DFT results

Q: What does r2SCAN meta-GGA give for Al3 As3 In2 P2 (#44) (under 4 GPa pressure)?
A: The ε(0) is 10.8.

Q: What does GGA-PBEsol give for V-phase Sc2AlSi2?
A: The formation energy per atom is -0.78 eV atom⁻¹.

Task: estimate the DFT-LDA result for MgO (Fm-3m) (+1.2% biaxial strain in the (110) plane).
Answer: strain energy 2.998 meV/atom and average in-plane normal stress (+ tensile, − compressive) 4.768 GPa

Task: estimate the r2SCAN meta-GGA result for zirconium vanadium nitride (ZrVN2) (#51).
Answer: average volume per atom 10.6 Å³/atom

Q: What does HSE06 hybrid DFT give for Ni2AuAg intermetallic (#225) (at the lattice parameters of Ni2AuSn)?
A: The calculated band gap is 0.00 eV.

Task: estimate the mBJ result for Cd1 Ga1 S1 Sb1 (#160).
Answer: hole conductivity effective mass (directional harmonic mean) 0.193 mₑ

Task: estimate the AM05 result for scandium indium selenide (ScInSe2) (#160) (remark: doubtful: it includes the strain energy of another functional's geometry).
Answer: formation energy per atom -1.14 eV atom⁻¹

Task: estimate the r2SCAN meta-GGA result for Pb3 S2 Se2 Zn1 (#160).
Answer: average volume per atom 26.0 Å³/atom